Computed values

Crystal & Space group & System & Functional & Remark & Result \\
\hline
α-cristobalite SiO2(101) with 4.9 single silanols per nm² & - & band of the Hf-O stretch of OH bonded to Hf (mixed with the motion of the slab's own bonds; the higher in wavenumber of 2 such; one mode per cell) at the reacting site after the step Hf-O-H* + SiH(NMe2)3 → Hf-O-SiH(NMe2)2* + HNMe2 (earlier: HfCl4 binds at O-H and loses Cl as HCl, then H2O replaces the grafted group's Cl with OH, releasing HCl (three times)), 1.6 nm² cell & r2SCAN+rVV10 & not checked against measurements; the product may have lower forms; less sure, as it couples to atoms that were held & infrared intensity (per cell, field normal to the surface) 27 km/mol \\
pristine aluminum (111) substrate & - & N atom (bonded to 2 H and N, and to Al of the surface) of intact adsorbed N2H4, coverage 0.91 per nm² & PBEsol ΔSCF on r2SCAN+rVV10 geometries & not checked against measurements & core-level N 1s binding-energy shift (relative to N bonded to 2 H and N in gaseous N2H4, after adding the adsorbate-free surface's work function) -0.71 eV \\
pristine Ru(0001) slab & - & band of the symmetric Ru-C stretch of CH bonded to two C and Ru (2 modes per cell) at the reacting site after the step RuCp2 → Ru(C5H5)* + C5H5*, 1.0 nm² cell & r2SCAN+rVV10 & not checked against measurements; the product may have lower forms & infrared intensity (per cell, field normal to the surface) 0.0 km/mol \\
diffusion of the pair of substitutional Cl and a vacancy on Al sites in bulk Al3Sc & - & - & RPBE & the same calculation in r2SCAN missed its lab check & migration barrier 1.41 eV \\
gaseous SiMe2(NH2) & - & name: amidodimethylsilicon & binary-encounter-Bethe (BEB) theory on G0W0 levels//ωB97X-D3(BJ) & not checked against measurements & electron-impact ionization rate coefficient (Maxwellian electrons, kT = 2 eV) 7e-16 m³/s; electron-impact ionization rate coefficient (Maxwellian electrons, kT = 3 eV) 4e-15 m³/s; electron-impact ionization rate coefficient (Maxwellian electrons, kT = 5 eV) 2.1e-14 m³/s; electron-impact ionization rate coefficient (Maxwellian electrons, kT = 10 eV) 1e-13 m³/s \\
aqueous [Cr(C2HO4)(H2O)4]²⁺ ion & - & octahedral, quartet, ligand bound by 2 carboxyl O, protonated at carboxyl O; ligand, in any protonation state: oxalate & B3LYP-D4/C-PCM with no outer waters & - & highest harmonic wavenumber 3783 cm-1 \\
hydrogen interstitial close to the amorphous La2O3/amorphous HfO2 interface & - & 0.1 Å into the amorphous La2O3 from interface 1, bonded to 1 O at charge +1, bonded to 1 Hf + 2 La at charge -1 & DFT-HSE06 & one site in one model & net spin moment (charge state -1) 0.00 μB; length of the H atom's shortest bond, to Hf (charge state -1) 2.073 Å; intrinsic atomic orbital (IAO) charge of the H atom (charge state -1) -0.28 e \\
a free-standing (111) film of 2 cation layers cut from non-polar orthorhombic (Pbcn) Hf0.5Zr0.5O2 & - & indexed on a 4.9 × 5.7 × 5.2 Å cell, Hf and Zr in alternate planes, bare & HSE06 on r2SCAN+rVV10 geometries & this method missed its lab check; it may have no barrier to the lower form; only metastable; the k-mesh can miss a band edge & ionisation energy (from the bulk band edge, face with the higher vacuum level) 8.32 eV; ionisation energy (from the bulk band edge, face with the lower vacuum level) 8.09 eV \\
(0001) surface of β-Si3N4 terminated by OH (6.0 nm⁻²) and NH (6.0 nm⁻²) & - & etch step (*N)2(*NH)Si(OH) + HF(g) + NH3(g) → (*N)2SiF(OH)···*NH2 + NH3(g) (HF adding across the Si-N back bond (to *NH), with NH3 as the proton's relay), 1.50 nm² cell & r2SCAN+rVV10 & a proton is already shared or passed in the adsorbed state; the surface is metastable, as it has a lower form & zero-point correction to the co-adsorption energy of both molecules before reaction 0.20 eV \\
amorphous Ga-Zn-O with Ga:Zn = 2:1 & - & Ga atom (with a share of the trapped electrons; neighbours O at 1.86, 1.88 and 2.03 Å; nearest metal Ga at 2.39 Å; 1.89 Å from the defect) at an O vacancy (charge 0; the missing O was bonded to 3 Ga; nearest metals Ga at 1.4 Å, Ga at 1.9 Å, Ga at 2.7 Å, Zn at 3.2 Å and Ga at 3.5 Å) & HSE06 ΔSCF on r2SCAN geometries & not checked against measurements; a learned potential made the glass & core-level Ga 2p binding-energy shift (relative to its element's mean in the defect-free film) -0.71 eV \\
W & Pm-3n & La migration by the vacancy mechanism, on W's site, paired with a vacancy of W & optB86b-vdW on r2SCAN geometries & the same calculation in r2SCAN missed its lab check on differences between solutes & activation energy of diffusion with equilibrium vacancies 5.04 eV; activation energy of diffusion at a fixed vacancy concentration 1.43 eV \\
amorphous In-Zn-O with In:Zn = 1:1 & - & O atom (of those within 4 Å) whose 1s level changes most at interstitial H (charge -1) & HSE06 ΔSCF on r2SCAN geometries & not checked against measurements; a learned potential made the glass; without the cell's charged background, about 0.2 eV higher per unit of positive charge; some sites may ionize in a larger cell; some sites aren't minima in HSE06; some sites include a lasting rearrangement of the glass; most sites probably have a lower form & core-level O 1s binding-energy shift (relative to its element's mean in the defect-free film, mean over 29 sites) -0.37 eV; core-level O 1s binding-energy shift (relative to its element's mean in the defect-free film, lowest of 29 sites) -1.12 eV; core-level O 1s binding-energy shift (relative to its element's mean in the defect-free film, highest of 29 sites) 0.35 eV; core-level O 1s binding-energy shift (relative to its element's mean in the defect-free film, mean over the 4 sites where it's bonded to 2 In and 1 Zn) -0.55 eV; core-level O 1s binding-energy shift (relative to its element's mean in the defect-free film, mean over the 5 sites where it's bonded to 2 In and 2 Zn) -0.32 eV; core-level O 1s binding-energy shift (relative to its element's mean in the defect-free film, mean over the 6 sites where it's bonded to 3 In) -0.57 eV \\